With r²SCAN, we obtain for Ta2WN3 [Amm2, no. 38] a density of states within about 0.2 eV of the Fermi level of 0.350 states/eV per atom, a Drude plasma energy (mean over directions) of 4.269 eV and a resistivity times mean free path, ρλ (mean over directions) of 13.03 10⁻¹⁶ Ω m².

Calculations on SrMg4Sc [F-43m] (+2.4% uniaxial strain along [110], other dimensions held) with DFT-LDA yield a density of states within about 0.2 eV of the Fermi level of 0.946 states/eV per atom.